| Compound | Symmetry | System | Method | Remark | Result |
|---|---|---|---|---|---|
| gaseous Ni(CO)3(PMe3)⁻ | - | doublet, anion of: tricarbonyl(trimethylphosphine)nickel | ωB97X-D3(BJ) | the ion is at best metastable | shortest distance from the central nickel atom to a ligand carbon atom 1.768 Å; longest Ni–C distance from the central atom to a ligand 2.025 Å; r(Ni-P) 2.177 Å; θ<sub>min</sub>(C–Ni–C) 104 °; largest C–Ni–C bond angle 122 °; smallest carbon–nickel–phosphorus angle 95 ° |
| nickel monoaluminide (NiAl) | #221 | surface step with line direction [1-10] on the (110) plane, unreconstructed single-layer step, vicinal (4 4 -1) surface, terrace width 11.4 Å, most stable edge termination in PBEsol at mid-range chemical potentials, lowest-coordinated atom 7-fold Al, excess of 0.5 Al atoms per period relative to bulk plus terraces | LDA on rescaled PBEsol geometries | such dipoles came out smaller than the few measured ones | dipole moment per step-edge period μ<sub>step</sub> (positive for a work function decrease) 0.233 D |
| a free-standing (001) film of 3 cation layers cut from polar orthorhombic (Pca21) ZrO2 | - | polar axis c, with 2 H2O taken up on each face and 1 × (H⁺ taken off on the positive face and H⁺ added on the negative face) per 27 Å² cell | r2SCAN+rVV10 | not checked against measurements | average metal–oxygen bond distance for O bonded to 2 cations at the positively poled surface 2.03 Å; average q<sub>Bader</sub> of O bound to 2 cations (P+ face) -1.30 e; average bond length of OH coordinated to 2 cations on the positively polarized surface 2.18 Å; mean net charge from Bader analysis of OH with 2 cation neighbours on the polarisation's positive face -0.69 e |
| a-HfO<sub>2</sub> sandwiched between two TaN(001) electrodes | - | heterointerface 2 | LAK | one small model of the interface; the same calculation in HSE06 failed its lab check | E<sub>CBM</sub>(oxide) − E<sub>F</sub> 0.76 eV |
| α-gallium nitride | - | vacant nitrogen site, total magnetic moment 1 μB for q = +2 and 0 μB for q = +1 | HSE06 hybrid DFT | one charge is never the lowest (negative U); such barriers missed their lab check, and real ones can be far lower | Marcus barrier for electron capture in charge state +2 1.09 eV; ΔE<sub>b</sub> for hole capture, q = +1 (classical, from potential energy curves along the configuration coordinate) 0.06 eV; non-radiative hole-capture barrier by Marcus theory, starting from charge state +1 0.06 eV |
| amorphous 2:1:2 indium-gallium-zinc oxide | - | O atom (of a hydroxyl; neighbours Zn at 2.03 Å (which has 5 O), In at 2.10 Å (5 O), Zn at 2.32 Å (6 O); H at 0.990 Å; 0.99 Å from the defect) at an O vacancy holding two H (charge +2; as one H on metal and a hydroxyl; the missing O was bonded to 3 In and 1 Ga; nearest metals Ga at 1.8 Å, In at 2.3 Å, In at 2.5 Å, In at 2.5 Å and Ga at 3.6 Å) | r2SCAN meta-GGA | such values missed their lab check; a learned potential made the glass; the sign means little, as η is near 1 | ¹⁷O quadrupole coupling C_Q (eQV_zz/h) -4.97 MHz; electric field gradient asymmetry parameter 1 |
| low-density non-crystalline InGaZnO<sub>4</sub> (mass density 5.24 g/cm³) | - | O atom (bonded to 3 In and 1 Zn; 2.84 Å from the defect) at interstitial H (charge -1; as H on metal; nearest metals In at 1.8 Å, In at 2.8 Å, Ga at 3.0 Å, Zn at 3.2 Å and In at 3.3 Å) | LAK on r2SCAN geometries | such values missed their lab check; a learned potential made the glass; usually not the lowest form at this charge; includes a lasting rearrangement of the glass; the sign means little, as η is near 1 | ¹⁷O quadrupole coupling C_Q (eQV_zz/h) -1.43 MHz |
| H-covered Ru(0001) (1 ML, fcc sites) | - | reaction HfCp(NMe2)3 → Hf(NMe2)3* + C5H5* (HfCp(NMe2)3 = (cyclopentadienyl)tris(dimethylamido)hafnium), at a gas pressure of 10 Pa, in a 1.01 nm² simulation cell | transition-state theory on rev-vdW-DF2//r2SCAN+rVV10 | this method missed its lab check on sticking probabilities; a lower, reacted state exists; another reaction may be faster; crowded by its periodic images; with estimated vibrations | log10 of the rate constant from the adsorbed state in s⁻¹ at 250 °C -4.2 |